Simulation summary

| Formula | Space group | Functional | Result |
|---|---|---|---|
| quadruple perovskite YV<sub>4</sub>Cu<sub>3</sub>O<sub>12</sub> | - | DFT-r2SCAN | net magnetic moment μ 0.10 μB/atom |
| La3 Sb5 Ti1 | P6<sub>3</sub>/mcm, hexagonal | HSEsol | calculated band gap 0.00 eV |